DFT results

Q: What does PET-OMAD-S (machine-learned potential) give for CaY₃ (P6̄m2)?
A: The average volume per atom is 33 Å3/atom.

Q: What does PET-OMat-S (machine-learned potential) give for GaAl₂P₂As (P3m1)?
A: The average volume per atom is 22 Å3/atom.

Task: estimate the PBEsol result for Cs₂KMoI₆ (Fm3̄m).
Answer: formation energy per atom -1.1 eV per atom

Q: What does LDA give for CuSn₂ (Fm3̄m) (remark: doubtful)?
A: The DOS within ~0.2 eV of E_F is 0.466 states/eV per atom and the mean Fermi velocity ⟨v_F⟩ is 11.10 10⁵ m/s.

Task: estimate the PBEsol result for MgMoNi₂C (P4/mmm).
Answer: formation energy per atom 0.1 eV per atom

Task: estimate the PET-OMat-S (machine-learned potential) result for MgCd3STe3 (Amm2).
Answer: formation energy per atom -0.6 eV per atom

Task: estimate the r2SCAN result for ScNi₄In (Cmmm).
Answer: average volume per atom 14 Å3/atom

Q: What does PBEsol give for LaZrPd₂Sb₂ (P3̄m1)?
A: The DOS within ~0.2 eV of E_F is 0.543 states/eV per atom, the isotropic shear modulus μ (Hill approximation) is 39.85 GPa, the VRH-averaged elastic modulus E is 106.0 GPa, the elastic stiffness constant C11 is 197.7 GPa, the elastic stiffness constant C12 is 86.30 GPa and the elastic stiffness constant C13 is 69.92 GPa.

Q: What does HSE06 give for NbIrCo₂ (P4/mmm)?
A: The calculated E_gap is 0.0 eV.

Task: estimate the mBEEF result for Co₃PtGeSi₃ (R3) (at the lattice parameters of Co₃NiGeSi₃).
Answer: DOS within ~0.2 eV of E_F 0.408 states/eV per atom

Task: estimate the r2SCAN result for ordered WSi₀.₇₅Ge₁.₂₅ (Imm2).
Answer: mean nearest-neighbour (NN) distance of germanium for a coordination number of 10 2.688 Å

Q: What does vdW-DF-cx give for TiMoS₃Se (P3m1)?
A: The formation energy per atom is -1.2 eV per atom.

Task: estimate the HSE06 result for CaB₂HfO₆ (R3̄c).
Answer: formation energy per atom -3.1 eV per atom

Task: estimate the HSE06 result for YPd₂Al₃ (P6/mmm) ((101̄0) biaxial strain, ε_∥ = +3%, ε_⊥ = 0).
Answer: lowest zone-center optical phonon frequency (negative if imaginary) 110.5 cm⁻¹

Task: estimate the r2SCAN result for TaAl₂ (P4/nmm).
Answer: (ρλ)_c 15.45 10⁻¹⁶ Ω m²

Task: estimate the SevenNet-0 (machine-learned potential) result for HfPt5Al (P4/mmm).
Answer: average volume per atom 17 Å3/atom